DFT results

We ran rev-vdW-DF2 on the elementary step SiI₃N(C(CH₃)(NCH₃))(CH₃)* → SiI₃* + Me-amd* on the silicon-terminated (111) surface of NiSi₂ (Me-amd: N,N'-dimethylacetamidinate) (remark: not checked against measurements; a lower, chelated state may have been missed) and found that its reaction energy (each species adsorbed separately) is -1.51 eV. We ran r2SCAN with half a core hole on the mean spectrum of 32 random O atoms in amorphous InGaZnO_x (In/Ga/Zn molar ratio 10/1/1) (defect-free, 1 eV broadening, energy scale calibrated to ZnO's measured peak) (remark: not checked against measurements; a learned potential made the glass) and found that its peak cross-section of the O K-edge absorption (1st of 3 peaks) is 0.95 Mb, its peak cross-section of the O K-edge absorption (2nd of 3 peaks) is 0.79 Mb and its peak cross-section of the O K-edge absorption (3rd of 3 peaks) is 0.85 Mb. When an Al atom (in CH3AlCl; bonded to C and Cl, and to Cl of the surface) of reacted AlMe2Cl (split into CH3AlCl2 (with Cl from the slab, with no bond to the surface) and CH3 (on Si)) on Si(100)-(2×1) with two Cl atoms per dimer, one at each end (coverage 0.85 per nm²) is calculated with HSE06 ΔSCF on r2SCAN+rVV10 geometries (remark: not checked against measurements; other products may be lower), the core-level Al 2p3/2 binding-energy shift (relative to Al bonded to 2 C and Cl in gaseous AlMe2Cl) is -0.12 eV. When Y on Al's site next to a vacancy of Al in wurtzite AlN (space group P63mc) (net spin 2 μB at charge +1 and 3 μB at charge 0, in a metastable form at charge +1) is calculated with hybrid DFT (HSE06) (remark: the same atoms are lower as another defect; may be a broken-symmetry spin state; the spin is unsure; such barriers missed their lab check, and real ones can be far lower), the Marcus capture barrier (hole capture at charge 0) is 0.01 eV.